First-principles data

r2SCAN+rVV10, quasi-harmonic to first order run on La3AlO (space group Pm-3m) finished: r2SCAN thermal pressure coefficient at 300 K = 2.02 MPa/K, average Grüneisen parameter at 300 K from dispersion-corrected r2SCAN = 1.30, mean linear thermal expansivity at 300 K calculated with r2SCAN including London dispersion = 9.47 ×10⁻⁶ K⁻¹